Calculated properties

According to DFT (r2SCAN), Ti2MoSi6 (#21) has a θ_D from elastic constants of 752.5 K. At the DFT-PBEsol level, RbTlS2 (#187) shows a θ_D from elastic constants of 140.4 K. At the HISS level, Li2InAlSe4 (I-4) shows a θ_D from elastic constants of 245.4 K. At the DFT-PBEsol level, Ta2NbN3 (#46) shows a θ_D from elastic constants of 579.9 K. According to HISS, MgPd5 (#65) has a θ_D from elastic constants of 278.7 K. According to DFT-PBEsol, ordered Mg0.8Zn0.2Se (#119) has a θ_D from elastic constants of 244.5 K. At the DFT-PBEsol level, Hf2N2Se (P63/mmc) shows a θ_D from elastic constants of 372.7 K. At the DFT-PBEsol level, LaIn2BiTe2S2 (#10) shows a θ_D from elastic constants of 179.6 K. At the DFT-PBEsol level, PbSr3S4 (#123) shows a θ_D from elastic constants of 292.4 K. At the DFT-PBEsol level, Mo5Pt3 (#65) shows a θ_D from elastic constants of 414.7 K. According to DFT-PBEsol, FeIr2Al3 (#123) has a θ_D from elastic constants of 489.7 K. At the MACE-MPA-0+D3(BJ) (machine-learned potential) level, ZnScGaS3Te (#1) shows a θ_D from elastic constants of 204.1 K.